DFT results

At the HSE06 on r2SCAN geometries level, a Ga atom (bonded to 4 O; 3.80 Å from the defect) at an O vacancy (charge 0; the missing O was bonded to 2 In, 1 Ga and 1 Zn; nearest metals Ga at 1.6 Å, In at 1.9 Å, Zn at 2.0 Å, In at 2.3 Å and In at 3.6 Å) in amorphous InGaZnO4 (cooled at 270 K/ps) (remark: such values missed their lab check; a learned potential made the glass) shows a quadrupole interaction constant C_Q of the ⁷¹Ga nucleus of 12.8 MHz.